DFT results

Nb2BTe2 (space group P-3m1) (wavelength: 633, thickness: 10) was studied in r2SCAN, for the best-conducting or the mean polarisation, where its energy of the lowest plasmon for the best-conducting or the mean polarisation equals 19.35 eV. Within r2SCAN, for the best-conducting or the mean polarisation, platinum monogermanide (space group P63/mmc) (remark: above a zero of ε1 at 3.71 eV that is too damped to count) is found to have an energy of the lowest plasmon for the best-conducting or the mean polarisation of 17.76 eV.